Relaxed structures from a DFT study of one impact of a neutral 25 eV Ar atom on α-quartz SiO2(0001) with 9.7 geminal silanols per nm², after adding 5.6 HCl per nm²; incident along the normal, on a line that passes 1.41 Å from Cl 2.6 Å above the top and 1.92 Å from H 2.7 Å above the top

They can include metastable forms, forms that only their symmetry keeps from distorting, and reference structures, such as a clean host or a free molecule. Many lattices were held, and may come from another functional. Learned potentials proposed many of the starting structures, and made any amorphous part.

A slab (8 Cl, 36 H, 84 O and 35 Si atoms), relaxed in r2SCAN with the first 49 atoms held:
163
Lattice="6.4392 11.153 0 -12.8783 0 0 0 0 27.4" pbc="T T F"
O -7.98 0.035 2
H 0.004 0.703 2.009
O 0.299 1.628 2
H -4.596 2.296 2.009
O -4.301 3.221 2
H -9.195 3.89 2.009
O -8.9 4.815 2
H -0.916 5.483 2.009
O -0.621 6.408 2
H -5.515 7.076 2.009
O -5.221 8.001 2
H 2.764 8.669 2.009
O 3.058 9.595 2
H -1.836 10.263 2.009
H -6.244 0.006 2.192
H -10.844 1.599 2.192
H -2.565 3.192 2.192
H -7.164 4.786 2.192
H 1.115 6.379 2.192
H -3.485 7.972 2.192
H 4.794 9.565 2.192
O -5.337 0.274 2.441
O -9.937 1.867 2.441
O -1.658 3.46 2.441
O -6.257 5.053 2.441
O 2.022 6.647 2.441
O -2.578 8.24 2.441
O -7.177 9.833 2.441
Si -8.772 0.968 3.098
Si -0.493 2.562 3.098
Si -5.092 4.155 3.098
Si 3.187 5.748 3.098
Si -1.413 7.341 3.098
Si -6.012 8.935 3.098
Si 2.267 10.528 3.098
O -3.202 0.513 3.697
O -7.801 2.107 3.697
O 0.478 3.7 3.697
O -4.122 5.293 3.697
O -8.721 6.887 3.697
O -0.442 8.48 3.697
O -5.042 10.073 3.697
O -0.869 1.538 4.291
O -5.468 3.131 4.291
O -10.068 4.724 4.291
O -1.789 6.317 4.291
O -6.388 7.911 4.291
O 1.891 9.504 4.291
O -2.709 11.097 4.291
Si -2.12 0.72 4.882
Si -6.734 2.324 4.895
Si 1.537 3.937 4.904
Si -3.055 5.511 4.898
Si -7.657 7.11 4.898
Si 0.631 8.694 4.887
Si -3.977 10.293 4.892
O 4.86 10.463 5.445
O -6.236 0.911 5.499
O -10.845 2.523 5.502
O -2.559 4.098 5.511
O -7.192 5.693 5.516
O 1.115 7.279 5.485
O -3.517 8.872 5.503
O -2.789 1.544 6.102
O -7.45 3.156 6.086
O 0.86 4.78 6.122
O -3.758 6.345 6.098
O 4.535 7.955 6.1
O -0.056 9.517 6.095
O -4.68 11.134 6.081
Si -11.146 1.472 6.695
Si -2.849 3.04 6.707
Si -7.48 4.643 6.716
Si 0.841 6.284 6.728
Si -3.818 7.839 6.713
Si 4.529 9.466 6.672
Si -0.123 11.014 6.691
O -8.051 0.062 7.28
O 0.273 1.713 7.339
O -4.339 3.212 7.313
O 3.065 9.793 7.261
O -8.919 4.872 7.423
O -0.583 6.563 7.446
O -5.267 8.062 7.403
O -6.335 4.819 7.846
O 1.998 6.546 7.831
O -7.259 9.691 7.845
O -5.485 0.058 7.889
O -10.032 1.658 7.853
O -1.75 3.257 7.888
O -2.697 8.059 7.858
Si -8.737 0.921 8.469
Si -0.46 2.517 8.534
Si -5.047 4.083 8.479
Si 3.243 5.807 8.541
Si -5.974 8.997 8.53
Si 2.307 10.543 8.471
Si -1.401 7.412 8.56
O -7.658 2.003 8.986
O -3.967 5.157 9.004
O -8.568 6.871 9.124
O -4.93 10.095 9.078
O -3.244 0.542 9.161
O 0.556 3.602 9.186
O -0.516 8.623 9.184
O 1.954 9.432 9.598
O -0.898 1.509 9.714
O -5.466 3.162 9.75
O -2.668 11.148 9.738
O 2.708 4.956 9.802
O -1.845 6.461 9.795
O -6.427 8.152 9.832
Si -6.806 2.432 10.28
Si 1.653 3.873 10.347
Si -3.138 5.636 10.302
Si -7.522 7.088 10.345
Si 0.663 8.766 10.279
Si -2.197 0.805 10.378
Si -3.955 10.38 10.35
O -10.274 2.641 10.785
O -6.619 5.807 10.759
O 1.097 7.397 10.979
H -2.821 3.439 11.144
H -7.073 4.994 11.117
H -3.852 8.179 11.125
O -6.406 1.147 11.219
H -10.661 1.8 11.168
H -8.635 3.244 11.237
O -7.669 3.467 11.196
H -5.045 6.309 11.213
O -4.092 6.604 11.204
O -3.433 9.087 11.158
O 4.763 10.646 11.151
O -2.63 4.422 11.259
H 0.018 10.851 11.256
O -11.119 0.272 11.379
O -2.939 1.848 11.407
O 0.138 9.83 11.487
H 0.528 6.989 11.655
H 4.174 10.209 11.797
Cl 0.678 4.484 12.033
Cl 4.359 7.649 12.006
H -6.384 1.4 12.201
H -5.161 11.08 12.163
H 0.851 9.816 12.322
H -2.673 1.737 12.359
H -2.235 8.461 12.477
H -2.611 4.598 12.804
Cl -1.562 7.703 13.296
Cl 2.194 9.772 13.403
O -2.685 4.577 13.839
Cl -6.555 1.995 14.098
H -2.422 3.619 14.129
H -6.022 3.731 14.148
H -3.67 4.729 14.053
Cl -6.035 10.406 14.111
H -0.482 0.209 14.183
Cl -5.603 5.055 14.214
Cl -1.985 1.815 14.377
H 2.026 10.922 14.823
H -5.21 1.148 15.097
H -3.578 1.076 15.233
O -4.434 0.579 15.486

A slab after an impact (7 Cl, 35 H, 84 O and 35 Si atoms), relaxed in r2SCAN with the first 49 atoms held:
161
Lattice="6.4392 11.153 0 -12.8783 0 0 0 0 27.4" pbc="T T F"
O -7.98 0.035 2
H 0.004 0.703 2.009
O 0.299 1.628 2
H -4.596 2.296 2.009
O -4.301 3.221 2
H -9.195 3.89 2.009
O -8.9 4.815 2
H -0.916 5.483 2.009
O -0.621 6.408 2
H -5.515 7.076 2.009
O -5.221 8.001 2
H 2.764 8.669 2.009
O 3.058 9.595 2
H -1.836 10.263 2.009
H -6.244 0.006 2.192
H -10.844 1.599 2.192
H -2.565 3.192 2.192
H -7.164 4.786 2.192
H 1.115 6.379 2.192
H -3.485 7.972 2.192
H 4.794 9.565 2.192
O -5.337 0.274 2.441
O -9.937 1.867 2.441
O -1.658 3.46 2.441
O -6.257 5.053 2.441
O 2.022 6.647 2.441
O -2.578 8.24 2.441
O -7.177 9.833 2.441
Si -8.772 0.968 3.098
Si -0.493 2.562 3.098
Si -5.092 4.155 3.098
Si 3.187 5.748 3.098
Si -1.413 7.341 3.098
Si -6.012 8.935 3.098
Si 2.267 10.528 3.098
O -3.202 0.513 3.697
O -7.801 2.107 3.697
O 0.478 3.7 3.697
O -4.122 5.293 3.697
O -8.721 6.887 3.697
O -0.442 8.48 3.697
O -5.042 10.073 3.697
O -0.869 1.538 4.291
O -5.468 3.131 4.291
O -10.068 4.724 4.291
O -1.789 6.317 4.291
O -6.388 7.911 4.291
O 1.891 9.504 4.291
O -2.709 11.097 4.291
Si -2.129 0.734 4.893
Si -6.736 2.328 4.895
Si 1.544 3.922 4.9
Si -3.062 5.525 4.899
Si -7.651 7.101 4.891
Si 0.634 8.683 4.882
Si -3.978 10.299 4.9
O -6.245 0.911 5.496
O -10.852 2.507 5.506
O -2.58 4.109 5.502
O -7.192 5.678 5.492
O 1.113 7.263 5.471
O -3.491 8.887 5.508
O 4.831 10.478 5.482
O -2.8 1.577 6.104
O -7.448 3.159 6.092
O 0.874 4.759 6.121
O -3.756 6.369 6.096
O 4.56 7.942 6.101
O -0.053 9.508 6.088
O -4.669 11.136 6.105
Si -11.123 1.475 6.727
Si -2.838 3.073 6.72
Si -7.479 4.651 6.71
Si 0.838 6.264 6.712
Si -3.778 7.859 6.728
Si 4.536 9.443 6.69
Si -0.117 11.004 6.679
O -8.032 0.039 7.299
O 3.048 9.678 7.278
O 0.319 1.713 7.429
O -4.294 3.268 7.401
O -8.91 4.898 7.427
O -0.597 6.5 7.412
O -5.217 8.113 7.42
O -9.971 1.68 7.848
O -1.692 3.323 7.843
O -6.331 4.865 7.828
O 1.979 6.544 7.827
O -5.453 0.053 7.85
O -2.64 8.053 7.863
O -7.249 9.672 7.861
Si 2.325 10.529 8.438
Si -8.708 0.908 8.488
Si -5.043 4.189 8.508
Si 3.246 5.842 8.533
Si -0.428 2.607 8.555
Si -1.371 7.342 8.559
Si -5.954 9.001 8.564
O -3.13 0.52 9.004
O -7.59 1.958 9.016
O -4.022 5.308 9.043
O -8.599 6.957 9.092
O 0.604 3.688 9.179
O -0.4 8.499 9.161
O -4.961 10.119 9.159
O 1.949 9.561 9.691
O -0.952 1.718 9.797
O -5.472 3.287 9.791
O 2.746 5.027 9.832
O -1.807 6.39 9.787
O -6.387 8.07 9.817
O -2.669 11.147 9.751
Si -2.157 0.766 10.283
Si -6.677 2.34 10.283
Si -7.538 7.064 10.312
Si 0.671 8.799 10.313
Si 1.675 3.95 10.367
Si -3.125 5.636 10.358
Si -3.984 10.443 10.422
O -6.959 5.625 10.722
O -10.371 2.616 10.768
O -5.849 1.056 10.949
O 4.982 10.624 10.911
H -2.959 3.372 10.964
H -4.868 1.216 11.085
H -9.434 2.762 11.07
O 1.032 7.473 11.129
O -3.51 9.045 11.129
O -2.675 4.287 11.18
H 0.205 10.955 11.217
O -3.17 1.545 11.336
H -3.967 7.445 11.342
H -10.979 1.16 11.444
O -7.717 2.899 11.391
O -0.016 9.899 11.406
H 4.515 9.933 11.411
O -3.927 6.465 11.476
O -11.1 0.189 11.563
H -6.598 5.491 11.625
Cl 0.707 4.563 12.037
H 1.544 7.503 11.954
Cl 4.398 7.803 11.997
H -3.122 9.156 12.026
H -7.341 3.342 12.197
H -2.937 1.517 12.318
H 0.232 9.69 12.411
H -3.007 4.461 12.736
Cl -6.235 4.414 13.612
O -3.305 4.42 13.717
H -4.333 4.489 13.709
H -3.071 3.464 14.033
Cl 0.825 9.22 14.046
Cl -2.585 8.904 14.228
Cl -2.636 1.638 14.287
H -1.273 8.984 14.25
H -6.727 3.211 15.026
H 1.311 10.722 15.091
H -4.027 0.844 15.17
O -4.819 0.367 15.669
H -5.582 1.026 15.755
Cl -7.082 2.339 16
